Simulation summary

| Crystal | Space group | System | Functional | Result |
|---|---|---|---|---|
| tetragonal intermetallic Mg₂Pt₉Ag | #123 | - | DFT (PBEsol) | density of states within about 0.4 eV of the Fermi level 0.779 states/eV per atom |
| tetragonal intermetallic Pd₃CuZn₂ | #123 | neutral antisite Zn on the Pd sublattice (Zn(Pd)) (next to 4 Cu, 6 Pd and 4 Zn), 24-atom host supercell | r2SCAN-L | density of states within about 0.4 eV of the Fermi level 0.331 states/eV per atom |
| Ba4Pt4Ga6SnPb | P1 | - | DFT (LDA) | density of states within about 0.4 eV of the Fermi level 0.517 states/eV per atom |
| tetragonal Sr₂Zn₄AlGe₃ (strontium zinc aluminum germanide) | #115 | - | HISS | density of states within about 0.4 eV of the Fermi level 0.181 states/eV per atom |
| orthorhombic Ti₂TaNbC₄ (titanium tantalum niobium carbide) | #47 | neutral vacancy on the C sublattice (V(C)) (next to 2 Ta and 4 Ti), 32-atom host supercell | DFT (PBEsol) | density of states within about 0.4 eV of the Fermi level 0.297 states/eV per atom |
| orthorhombic intermetallic Co₅NiCu₁₀ | #38 | - | DFT (r2SCAN) | density of states within about 0.4 eV of the Fermi level 0.651 states/eV per atom; spin polarisation near the Fermi level -57.57 %; largest spin moment on one atom 1.954 μB; energy of mixing from Ni3Cu5 and Co3Cu5 in the Fmmm structure 8.537 meV/atom |
| rhombohedral ordered SrMg₀.₅Zn₀.₅ | #160 | Sn dopant on a Mg site (Sn(Mg)), site fraction 1/7 | DFT (r2SCAN) | density of states within about 0.4 eV of the Fermi level 0.836 states/eV per atom |
| orthorhombic intermetallic BaPd₅Ga₂ | #71 | - | hybrid DFT (HSE06) | density of states within about 0.4 eV of the Fermi level 0.245 states/eV per atom |
| NiAs-type SnCu | P63/mmc | - | hybrid DFT (HSE06) | density of states within about 0.4 eV of the Fermi level 0.265 states/eV per atom |
| cubic Co₁₁PbSi₄ (cobalt lead silicide) | #221 | - | DFT (PBEsol) | density of states within about 0.4 eV of the Fermi level 1.156 states/eV per atom; spin polarisation near the Fermi level -56.42 %; largest spin moment on one atom 1.433 μB; magnetocrystalline anisotropy (positive for an easy axis) 0.000 meV/atom; magnetocrystalline anisotropy per volume (positive for an easy axis) 0.000 MJ/m³; orbital moment of the most magnetic element 0.066 μB |
| tetragonal intermetallic CaZn₄Al₂ | #139 | - | hybrid DFT (HSE06) | density of states within about 0.4 eV of the Fermi level 0.357 states/eV per atom |
| hexagonal intermetallic CaNb₆Sn₆ | #191 | Bi dopant on a Sn site (Bi(Sn)) (site 2 of 3), site fraction 1/18 | SCAN+rVV10 | density of states within about 0.4 eV of the Fermi level 0.460 states/eV per atom |